Simulation summary

Formula  Space group  Case  Method  Result
SnPbSTe  #6  superlattice, 2/2 stacking  MACE-MPA-0 (machine-learned potential)  volume 32.3 Å³/atom
CrMo  #65  superlattice, 1/1 stacking  PBEsol  mean distance from Mo to its 8 nearest neighbours 2.592 Å
matlockite-type BaFBr  #129  -  PBEsol  mean electron mass 0.51 m_e
Cd2Sn2SSe2Te  #25  superlattice, 2/2 stacking  LDA  calculated band gap 0.00 eV